Crystal, System, Method, Remark, Result
amorphous GeO2, "reaction Ge-O + CH3OH → Ge-OCH3 + H-O of one molecule with one Ge-O bond, at one 1.77 Å bond picked for a low product, with the attacked Ge bonded to 4 O, and the leaving O to 2 Ge at an angle of 111° to the bond, with the molecule beside it, before it reacts", r2SCAN+rVV10, a learned potential made the glass; other bonds change too, distance between the attacked Ge and the leaving O 1.78 Å; r(Ge_attacked–O_molecule) 2.01 Å; O(molecule)–H(transferred) distance 0.98 Å; d(O_leaving–H_transferred) 2.34 Å
4H-SiC, "As on the Si site adjacent to a Si-site vacancy, on the hexagonal site of Si and the quasi-cubic site of Si, net spin 3 μB at charge 0 and 2 μB at charge -1, in a metastable form at charge -1", HSE06, the same atoms are lower as another defect; the spin is unsure; such energies were too low in their lab check, "vertical photoluminescence energy for electron capture at charge 0 0.97 eV; E_opt (vertical), electron photoionization to the conduction band from charge -1 1.55 eV; Eem for hole capture at q = -1 (vertical, if radiative) 1.59 eV; Franck-Condon photoionization energy for hole release from charge 0 2.17 eV"
Re_2 cluster on 1L-WS₂, "lowest form found, unreacted with the surface", r2SCAN+rVV10, this method missed its lab check; rests on an intact structure that is metastable against reacting with the surface, ΔE per atom relative to bulk metal 5.14 eV; Eb/n relative to isolated gas-phase atoms (positive = bound) 2.82 eV
gas-phase ion-pair formation e⁻ + InMe(Me-amd) → In(Me-amd)⁺ + CH3⁻ + e⁻, "Me-amd: N,N'-dimethylacetamidinato", CCSD(T)//ωB97X-D3(BJ), not checked against measurements, thermochemical reaction threshold ΔE(0 K) 7.89 eV